DFT results

| Compound | Symmetry | System | Method | Result | experiment |
|---|---|---|---|---|---|
| trigonal TaNb4VC3 | #156 | substitutional silicon on the carbon site (next to 3 Nb and 3 V), 1 out of 12 | r2SCAN | cell parameter a 3.128 Å; lattice parameter c 14.71 Å; average of the 6 shortest interatomic distances from the doping site 2.337 Å; volume change per atom 2.171 % | - |
| Sr2RuH6 | Fm-3m | - | HSE06 | cell parameter a 7.580 Å; density ρ 4.307 g cm⁻³; mean distance to the closest neighbouring atom 1.931 Å; shortest interatomic distance 1.716 Å | a = 7.6 Å (fluorite-type metal lattice, X-ray powder diffraction), density 4.25 g/cm³ (fluorite-type metal lattice) |